DFT results

With DD-PBE0 on HSE06 geometries, we obtain for a defect pair of a substitutional Zr impurity at the Al site and a substitutional Zr impurity at the Al site in wurtzite aluminum nitride (charge +1, spin 1/2, about Cs symmetry, nucleus: Al with 4 N at 1.85 to 1.90 Å, 3.25 Å from the atom with the most spin) (remark: the isotropic part lacks core polarization) a ²⁷Al Fermi contact coupling A_iso of 10.4 MHz and an axial part b of the aluminum-27 hyperfine interaction (A∥ = A_iso + 2b) of 0.89 MHz.
Calculations on a defect pair of interstitial H and a substitutional Ga impurity at the Al site in alpha-aluminum oxide (charge 0, spin 1/2, about C3 symmetry, nucleus: Al with 6 O at 1.85 to 1.98 Å, 3.67 Å from the atom with the most spin, mean of 3 alike, the lower in isotropic coupling's size of 2 such) with HSE06 hybrid DFT (remark: this charge is never the stable one; the isotropic part lacks core polarization) yield a ²⁷Al Fermi contact coupling A_iso of 2.04 MHz and an axial part b of the aluminum-27 hyperfine interaction (A∥ = A_iso + 2b) of 0.57 MHz.